Computed values

With HISS, we obtain for As3SeS2Cl3 (P1, No. 1) (P1 ordering, 53% unlike pairs) a hole effective mass (harmonic mean over directions) of 1.135 m_e.

With GLLB-SC, we obtain for Rb2InGaAs2O (Cm) (remark: doubtful) a hole effective mass (harmonic mean over directions) of 0.436 m_e.

Calculations on LiIrSi2O6 (R3, No. 146) with LDA (remark: doubtful) yield a hole effective mass (harmonic mean over directions) of 2.801 m_e.

Calculations on Bi2GeN2O2 (P-3m1, No. 164) with vdW-DF-C09 yield a hole effective mass (harmonic mean over directions) of 0.975 m_e.

Calculations on YAuOS (Cmme) (+1% biaxial strain in the (001) plane) with GLLB-SC yield a hole effective mass (harmonic mean over directions) of 0.415 m_e.

Calculations on C22H12S4 (P-1, No. 2) with MS0 (remark: doubtful) yield a hole effective mass (harmonic mean over directions) of 4.013 m_e.

Calculations on Sr2Ca4SeTe5 (C2/m) (-1% uniaxial strain along [010]) with PBEsol yield a hole effective mass (harmonic mean over directions) of 0.323 m_e, an energy relative to the unstrained structure of 0.567 meV per atom and a σ (uniaxial, tension positive) of -0.546 GPa.

With rVV10, we obtain for Kr (Im-3m, No. 229) (remark: doubtful) a hole effective mass (harmonic mean over directions) of 1.681 m_e.

Calculations on Mg2CdZnO4 (P3m1) (+2.4% biaxial strain in the (0001) plane, other dimensions held) with optPBE-vdW yield a hole effective mass (harmonic mean over directions) of 0.999 m_e, an energy relative to the unstrained structure of 10.59 meV per atom and a mean biaxial stress (tension positive) of 5.247 GPa.

Calculations on Hg2Cd5S7 (I-4m2, No. 119) with LDA yield a hole effective mass (harmonic mean over directions) of 0.232 m_e.

With PBEsol, we obtain for ZnS2O7 (P-1, No. 2) a hole effective mass (harmonic mean over directions) of 3.310 m_e.

With PBEsol, we obtain for Mg2Ge2P3As (C2, No. 5) a hole effective mass (harmonic mean over directions) of 0.241 m_e, a Voigt–Reuss–Hill shear modulus of 28.78 GPa, a VRH-averaged elastic modulus E of 75.28 GPa, a ν_VRH of 0.308 and a polycrystalline longitudinal elastic wave velocity vl of 5.581 km s⁻¹.